With r²SCAN+rVV10, we obtain for Pca2₁ HfO2 with 3.12% Y on cation sites and 1.56% H on anion sites (relaxed lattice parameters and positions (zero stress), one Hf31YO63H SQS, no configurational averaging) a mean Y charge state from Bader partitioning, positive for electron loss of 2.22 e, a mean Hf charge state from Bader partitioning, positive for electron loss of 2.73 e, a mean O charge state from Bader partitioning, positive for electron loss of -1.37 e and a mean H charge state from Bader partitioning, positive for electron loss of -0.66 e.